Within r2SCAN meta-GGA, Zr(Nb) in NbN (P-6m2) (element-rich limits at μi = μi(pure element) or where a vacancy formation energy reaches zero, other compounds neglected) (remark: not checked against measurements) is found to have a defect formation energy of dissolved Zr, Nb-rich chemical potentials, bulk Zr reference of -0.26 eV and a defect formation energy of dissolved Zr, N-rich chemical potentials, bulk Zr reference of -2.92 eV.
Within PBEsol on r²SCAN geometries, Sc(Si) in TaSi2 (P6222) (element-rich limits at μi = μi(pure element) or where a vacancy formation energy reaches zero, other compounds neglected) (remark: not checked against measurements) is found to have a defect formation energy of dissolved Sc, Ta-rich chemical potentials, bulk Sc reference of 0.63 eV and a defect formation energy of dissolved Sc, Si-rich chemical potentials, bulk Sc reference of 1.50 eV.
B(i) in PtAl2 (Fm-3m) (most stable site, B takes a site of Pt and pushes that atom out, B next to 8 Al, host Pt displaced off the lattice sites, B taken from α-rhombohedral B) was studied in r2SCAN meta-GGA (remark: not checked against measurements; the lowest interstitial has a host atom off its site, which may take a high barrier to reach; in the undisturbed crystal it would dissolve less, bind to vacancies much more strongly and perhaps move faster), where its solution energy E_sol excluding zero-point energy equals 1.47 eV.
Rh interstitial in a-AlN (charge state q = 0, lowest-energy site per supercell, averaged over supercells) was studied in r²SCAN+rVV10 on r²SCAN geometries (remark: not checked against measurements; a learned potential made the glass), where its E_sol (ref. bulk Rh) equals 1.66 eV and its solution energy relative to a free Rh atom equals -4.13 eV.
W(Au) in AuAl2 (Fm-3m) (element-rich limits at μi = μi(pure element) or where a vacancy formation energy reaches zero, other compounds neglected) was studied in RPBE on r²SCAN geometries (remark: not checked against measurements), where its defect formation energy of dissolved W, Au-rich chemical potentials, bulk W reference equals 3.21 eV and its defect formation energy of dissolved W, Al-rich chemical potentials, bulk W reference equals 1.96 eV.
Within PBE0-D3(BJ) on r²SCAN+rVV10 geometries, one N2 molecule in vitreous Ta3N5 (most favorable site in one cell, center to nearest glass atom 2.73 Å before insertion, shortest contact after insertion 2.56 Å for N–Ta) (remark: not checked against measurements; a learned potential made the glass; for the intact gas, which may also react with the glass) is found to have a gas insertion energy E_ins (w.r.t. the free gas, negative for binding) of -0.14 eV.
one additional Ir atom in an amorphous borosilicate network with four B atoms per 15 Si atoms (charge state q = 0, lowest-energy site per supercell, averaged over supercells) was studied in r²SCAN+rVV10 on r²SCAN geometries (remark: not checked against measurements; the glass is a bond-switching model), where its E_sol (ref. bulk Ir) equals 4.96 eV and its solution energy relative to a free Ir atom equals -2.62 eV.
Within PBEsol on r²SCAN geometries, Pd interstitial in a-Ta39Al14N47 (largest interstitial voids as initial sites, relaxed, arithmetic mean over sites) (remark: not checked against measurements; a learned potential made the glass) is found to have an E_sol (ref. bulk Pd) of 0.78 eV.
Re interstitial in a-Ti47N33O20 (largest interstitial voids as initial sites, relaxed, arithmetic mean over sites) was studied in PBEsol on r²SCAN geometries (remark: not checked against measurements; a learned potential made the glass), where its E_sol (ref. bulk Re) equals 1.80 eV.
densified a-SiO2 with one extra Co atom (charge state q = 0, lowest-energy site per supercell, averaged over supercells) was studied in r2SCAN meta-GGA (remark: not checked against measurements; the glass is a bond-switching model), where its E_sol (ref. bulk Co) equals 3.07 eV and its solution energy relative to a free Co atom equals -1.56 eV.
Within optB86b-vdW on r²SCAN geometries, Sb(Ta) in TaB2 (P6/mmm) (remark: not checked against measurements) is found to have a Sb impurity formation energy, referenced to bulk Sb and bulk Ta of 7.19 eV.
Pd on Ta's site in TaC (Fm-3m) (rich limits set by the pure elements or spontaneous vacancies, ignoring other compounds) was studied in PBEsol on r²SCAN geometries (remark: not checked against measurements), where its defect formation energy of dissolved Pd, Ta-rich chemical potentials, bulk Pd reference equals 3.86 eV and its defect formation energy of dissolved Pd, C-rich chemical potentials, bulk Pd reference equals 3.43 eV.
normal-density amorphous SiO2 prepared by bond switching with a single Ir interstitial (total charge +1, EF halfway between the band edges, sample mean over cells with the metal at each cell's lowest-energy site) was studied in PBEsol on r²SCAN geometries (remark: not checked against measurements; the glass is a bond-switching model), where its E_sol (ref. bulk Ir) equals 5.82 eV and its solution energy relative to a free Ir atom equals -2.56 eV.
Within r²SCAN+rVV10 on rescaled r²SCAN geometries, Ar bound to the O vacancy in IrO2 (P42/mnm) (Ar neighbors: 3 Ir + 6 O, incl. vacancy formation energy, μ(Ar) from Ar(g), μ(O) from elemental O) (remark: not checked against measurements) is found to have a solution energy E_sol excluding zero-point energy of 8.44 eV and an energy of dissolution (r2SCAN ZPVE included) of 8.49 eV.
Within r2SCAN meta-GGA, Cr on Nb's site in NbC (Fm-3m) (rich limits set by the pure elements or spontaneous vacancies, ignoring other compounds) (remark: not checked against measurements) is found to have a defect formation energy of dissolved Cr, Nb-rich chemical potentials, bulk Cr reference of 0.36 eV and a defect formation energy of dissolved Cr, C-rich chemical potentials, bulk Cr reference of 0.29 eV.
Ga(C) in W2C (P-31m) (lowest of the nonequivalent sites, elemental-reference or zero-vacancy-energy bounds for the rich limits, equilibrium with other compounds disregarded) was studied in PBEsol on r²SCAN geometries (remark: not checked against measurements), where its defect formation energy of dissolved Ga, W-rich chemical potentials, bulk Ga reference equals 4.68 eV and its defect formation energy of dissolved Ga, C-rich chemical potentials, bulk Ga reference equals 4.89 eV.